Crystal, Space group, Functional, Result
potassium lithium thallium bromide KLiTlBr₃, P2₁/m, r2SCAN+rVV10, 3p-projected electron count per K site in the occupied bands 6.0; centre of gravity of the occupied K 3p states with respect to the top of the valence band -12.35 eV; 6s-projected electron count per Tl site in the occupied bands 1.9; centre of gravity of the occupied Tl 6s states with respect to the top of the valence band -3.28 eV; 6p-projected electron count per Tl site in the occupied bands 0.8; 4p-projected electron count per Br site in the occupied bands 5.6
Mo-Rh compound MoRh₄, I4/m, DFT-r2SCAN, 4d-projected electron count per Mo site in the occupied bands 5.0; Mo 4d-band center vs. E_F (occupied states) -3.11 eV; 4d-projected electron count per Rh site in the occupied bands 8.2; Rh 4d-band center vs. E_F (occupied states) -3.14 eV
protactinium iridium boride Pa₂Ir₆B, Fm3̄m, DFT-r2SCAN, 2p-projected electron count per B site in the occupied bands 2.5; B 2p-band center vs. E_F (occupied states) -5.95 eV
rubidium lithium aluminum arsenide Rb₂LiAlAs₂, Ibam, r2SCAN+rVV10, 4p-projected electron count per Rb site in the occupied bands 6.0; centre of gravity of the occupied Rb 4p states with respect to the top of the valence band -11.96 eV; 3p-projected electron count per Al site in the occupied bands 1.9; 4s-projected electron count per As site in the occupied bands 1.6; centre of gravity of the occupied As 4s states with respect to the top of the valence band -9.69 eV; 4p-projected electron count per As site in the occupied bands 4.4
Ba-Mg-Ir-Ga compound Ba₂MgIr₂Ga, Ibam, DFT-r2SCAN, 5p-projected electron count per Ba site in the occupied bands 5.9; Ba 5p-band center vs. E_F (occupied states) -13.64 eV; 5d-projected electron count per Ir site in the occupied bands 8.6; Ir 5d-band center vs. E_F (occupied states) -1.89 eV; 4s-projected electron count per Ga site in the occupied bands 1.4; Ga 4s-band center vs. E_F (occupied states) -6.44 eV
Y4FeIn, C2/c, DFT-r2SCAN, 4d-projected electron count per Y site in the occupied bands 2.1; Y 4d-band center vs. E_F (occupied states) -1.34 eV; 3d-projected electron count per Fe site in the occupied bands 6.7; Fe 3d-band center vs. E_F (occupied states) -2.37 eV; 5s-projected electron count per In site in the occupied bands 1.2; In 5s-band center vs. E_F (occupied states) -5.64 eV
RhPt8Ga6, R-3, DFT-r2SCAN, 4p-projected electron count per Ga site in the occupied bands 2.2; Ga 4p-band center vs. E_F (occupied states) -4.92 eV
lanthanum zinc germanide La₃Zn₂Ge₄, C2/m, DFT-r2SCAN, 5d-projected electron count per La site in the occupied bands 2.2; La 5d-band center vs. E_F (occupied states) -2.51 eV; 4f-projected electron count per La site in the occupied bands 0.2; La 4f-band center vs. E_F (occupied states) -1.72 eV; 3d-projected electron count per Zn site in the occupied bands 9.9; Zn 3d-band center vs. E_F (occupied states) -7.73 eV
potassium lithium copper chloride K₂LiCu₂Cl₆, C2/m, r2SCAN+U+rVV10, 3p-projected electron count per K site in the occupied bands 6.0; K 3p-band center vs. E_F (occupied states) -12.61 eV; 3d-projected electron count per Cu site in the occupied bands 9.6; Cu 3d-band center vs. E_F (occupied states) -2.85 eV; 3p-projected electron count per Cl site in the occupied bands 5.7; Cl 3p-band center vs. E_F (occupied states) -2.68 eV
Ca-Mg-Al compound CaMg₂Al, Cmcm, DFT-r2SCAN, 3p-projected electron count per Al site in the occupied bands 3.8; Al 3p-band center vs. E_F (occupied states) -1.72 eV
C₁₂H₉BrO, Cc, r2SCAN+rVV10, 2p-projected electron count per C site in the occupied bands 2.8; centre of gravity of the occupied C 2p states with respect to the top of the valence band -4.79 eV; 1s-projected electron count per H site in the occupied bands 0.7; centre of gravity of the occupied H 1s states with respect to the top of the valence band -5.86 eV; 2p-projected electron count per O site in the occupied bands 4.3; centre of gravity of the occupied O 2p states with respect to the top of the valence band -5.14 eV
ordered MgTe₀.₇₅Se₀.₂₅, P4̄m2, r2SCAN+rVV10, 5s-projected electron count per Te site in the occupied bands 1.9; centre of gravity of the occupied Te 5s states with respect to the top of the valence band -9.85 eV; 5p-projected electron count per Te site in the occupied bands 5.3; centre of gravity of the occupied Te 5p states with respect to the top of the valence band -1.35 eV; 4p-projected electron count per Se site in the occupied bands 5.4; centre of gravity of the occupied Se 4p states with respect to the top of the valence band -1.94 eV
C₁₄H₁₀Cl₂Cu₂N₄, P2₁/c, r2SCAN+rVV10, 1s-projected electron count per H site in the occupied bands 0.7; centre of gravity of the occupied H 1s states with respect to the top of the valence band -7.24 eV; 3p-projected electron count per Cl site in the occupied bands 5.7; centre of gravity of the occupied Cl 3p states with respect to the top of the valence band -2.92 eV
U, Cmcm, DFT-r2SCAN, 6d-projected electron count per U site in the occupied bands 2.5; U 6d-band center vs. E_F (occupied states) -2.32 eV; 5f-projected electron count per U site in the occupied bands 3.1; U 5f-band center vs. E_F (occupied states) -1.05 eV
Fe-Ni-Ga compound Fe₃Ni₃Ga₂, Pmmm, DFT-r2SCAN, 3d-projected electron count per Fe site in the occupied bands 6.7; Fe 3d-band center vs. E_F (occupied states) -3.09 eV; 3d-projected electron count per Ni site in the occupied bands 8.8; Ni 3d-band center vs. E_F (occupied states) -2.22 eV; 4s-projected electron count per Ga site in the occupied bands 1.3; Ga 4s-band center vs. E_F (occupied states) -7.55 eV
Mn₃O₈Te, Cmc2₁, r2SCAN+U, 2p-projected electron count per O site in the occupied bands 5.0; centre of gravity of the occupied O 2p states with respect to the top of the valence band -3.49 eV
nickel platinum germanide Ni₅Pt₆Ge, Immm, DFT-r2SCAN, 4p-projected electron count per Ge site in the occupied bands 2.9; Ge 4p-band center vs. E_F (occupied states) -5.33 eV
aluminum chromium sulfide Al₂CrS₄, Imma, DFT-r2SCAN, 3p-projected electron count per Al site in the occupied bands 1.6; 3d-projected electron count per Cr site in the occupied bands 4.8; Cr 3d-band center vs. E_F (occupied states) -2.70 eV; 3p-projected electron count per S site in the occupied bands 4.8; S 3p-band center vs. E_F (occupied states) -4.92 eV
hafnium rhodium oxide Hf₈Rh₂O, C2/m, DFT-r2SCAN, 5d-projected electron count per Hf site in the occupied bands 2.9; Hf 5d-band center vs. E_F (occupied states) -1.90 eV; 4d-projected electron count per Rh site in the occupied bands 8.3; Rh 4d-band center vs. E_F (occupied states) -3.34 eV; 2p-projected electron count per O site in the occupied bands 4.8; O 2p-band center vs. E_F (occupied states) -7.25 eV
Ca-Mg-Ag-In compound CaMgAgIn, F4̄3m, DFT-r2SCAN, 4d-projected electron count per Ag site in the occupied bands 9.9; Ag 4d-band center vs. E_F (occupied states) -4.82 eV; 5s-projected electron count per In site in the occupied bands 1.6; In 5s-band center vs. E_F (occupied states) -5.43 eV; 5p-projected electron count per In site in the occupied bands 3.4; In 5p-band center vs. E_F (occupied states) -1.75 eV
C₆H₃N₅, P2₁/c, r2SCAN+rVV10, 2p-projected electron count per C site in the occupied bands 2.7; centre of gravity of the occupied C 2p states with respect to the top of the valence band -4.95 eV; 1s-projected electron count per H site in the occupied bands 0.7; centre of gravity of the occupied H 1s states with respect to the top of the valence band -5.67 eV; 2p-projected electron count per N site in the occupied bands 3.2; centre of gravity of the occupied N 2p states with respect to the top of the valence band -3.82 eV
lanthanum osmium rhodium boride LaOsRhB₂, F222, DFT-r2SCAN, 5d-projected electron count per La site in the occupied bands 1.9; La 5d-band center vs. E_F (occupied states) -3.17 eV; 4f-projected electron count per La site in the occupied bands 0.2; La 4f-band center vs. E_F (occupied states) -2.20 eV; 5d-projected electron count per Os site in the occupied bands 6.9; Os 5d-band center vs. E_F (occupied states) -3.29 eV
Ag2ZnSnCl6, R3, DFT-r2SCAN, 4d-projected electron count per Ag site in the occupied bands 9.9; centre of gravity of the occupied Ag 4d states with respect to the top of the valence band -1.84 eV; 3d-projected electron count per Zn site in the occupied bands 10; centre of gravity of the occupied Zn 3d states with respect to the top of the valence band -6.20 eV; 5s-projected electron count per Sn site in the occupied bands 2.0; centre of gravity of the occupied Sn 5s states with respect to the top of the valence band -4.71 eV
yttrium rhodium bromide Y₆RhBr₁₀, P1̄, r2SCAN+rVV10, 4d-projected electron count per Y site in the occupied bands 1.8; centre of gravity of the occupied Y 4d states with respect to the top of the valence band -3.27 eV; 4d-projected electron count per Rh site in the occupied bands 8.1; centre of gravity of the occupied Rh 4d states with respect to the top of the valence band -3.14 eV; 4p-projected electron count per Br site in the occupied bands 5.4; centre of gravity of the occupied Br 4p states with respect to the top of the valence band -5.28 eV